DFT results

| Crystal | Symmetry | Case | Theory | Result |
|---|---|---|---|---|
| In4Bi3P | P-43m | - | r²SCAN | mass density 6.633 g cm⁻³; mean NN distance 2.737 Å; unit-cell parameter a 6.539 Å; average distance d_avg from P to the 4 nearest atoms 2.639 Å; average distance d_avg from Bi to the 4 nearest atoms 2.902 Å |
| RhPt2Al4 | R-3m | - | r²SCAN | mass density 9.452 g cm⁻³; mean NN distance 2.538 Å; unit-cell parameter a 4.218 Å; cell length c 20.56 Å; mean bond length between the Pt site and its 11 nearest neighbours 2.685 Å |
| Cs2ScLuS4 | P-3m1 | - | r²SCAN | mass density 4.751 g cm⁻³; mean NN distance 2.867 Å; unit-cell parameter a 3.939 Å; cell length c 15.97 Å; mean bond length between the Sc site and its 6 nearest neighbours 2.649 Å |
| Ag2GeSTe2 | P3m1 | - | r²SCAN | mass density 6.997 g cm⁻³; mean NN distance 2.795 Å; unit-cell parameter a 3.956 Å; cell length c 10.08 Å; mean bond length between the Ag site and its 6 nearest neighbours 2.870 Å |
| NiRh2 | I4/mmm | - | r²SCAN | mass density 11.53 g cm⁻³; mean NN distance 2.558 Å; unit-cell parameter a 2.666 Å; cell length c 10.72 Å; mean bond length between the Ni site and its 12 nearest neighbours 2.594 Å |
| CdGa4P4Se | R3m | - | r²SCAN | mass density 4.558 g cm⁻³; mean NN distance 2.391 Å; unit-cell parameter a 3.906 Å; cell length c 49.15 Å; mean bond length between the Ga site and its 4 nearest neighbours 2.380 Å |
| Pd4Pt4Ag | I4/mmm | - | r²SCAN | mass density 15.88 g cm⁻³; mean NN distance 2.766 Å; unit-cell parameter a 8.406 Å; cell length c 3.890 Å; average distance d_avg from Pt to the 12 nearest atoms 2.781 Å; average distance d_avg from Pd to the 12 nearest atoms 2.787 Å |
| RbLaSSe | R3m | - | r²SCAN | mass density 4.277 g cm⁻³; mean NN distance 3.082 Å; unit-cell parameter a 4.389 Å; cell length c 23.42 Å; mean bond length between the Rb site and its 6 nearest neighbours 3.445 Å |
| CdHg4SeS2Te2 | Cm | - | r²SCAN | mass density 7.227 g cm⁻³; mean NN distance 2.626 Å; unit-cell parameter a 14.65 Å; lattice parameter b 4.424 Å; cell length c 10.78 Å; cell angle beta (conventional cell) 120.2 degrees |
| ZrZnAlIn | Pmmm | - | r²SCAN | mass density 6.753 g cm⁻³; mean NN distance 2.935 Å; average distance d_avg from Al to the 12 nearest atoms 2.961 Å; average distance d_avg from In to the 12 nearest atoms 2.961 Å |
| AgTl2AsTe2 | I-4m2 | - | r²SCAN | mass density 6.944 g cm⁻³; mean NN distance 2.752 Å; unit-cell parameter a 4.563 Å; cell length c 19.45 Å; mean bond length between the Tl site and its 4 nearest neighbours 2.816 Å |
| Zr8Fe3Ni | P422 | - | r²SCAN | mass density 7.101 g cm⁻³; mean NN distance 2.688 Å; unit-cell parameter a 6.274 Å; cell length c 5.681 Å; average distance d_avg from Ni to the 10 nearest atoms 2.759 Å; average distance d_avg from Fe to the 10 nearest atoms 2.727 Å |
| LaMgSi | I41md | - | r²SCAN | mass density 4.130 g cm⁻³; mean NN distance 2.850 Å; unit-cell parameter a 4.446 Å; cell length c 15.56 Å; mean bond length between the Mg site and its 3 nearest neighbours 2.580 Å |
| LiScPtSi | F-43m | +2% biaxial strain in the (001) plane | r²SCAN | mass density 7.596 g cm⁻³; mean NN distance 2.694 Å; shortest Si–neighbor distance in the first coordination shell 2.694 Å; longest Si bond length in the first coordination shell 2.694 Å; strain perpendicular to the (001) plane -2.036 % |
| Al5P2AsSb2 | I-4m2 | - | r²SCAN | mass density 3.521 g cm⁻³; mean NN distance 2.487 Å; unit-cell parameter a 4.099 Å; cell length c 28.93 Å; mean bond length between the Al site and its 4 nearest neighbours 2.512 Å |
| B2Al2NP3 | C2 | - | HSE | mass density 2.865 g cm⁻³; mean NN distance 1.841 Å; unit-cell parameter a 10.11 Å; lattice parameter b 4.835 Å; cell length c 4.851 Å; cell angle beta (conventional cell) 116.9 degrees |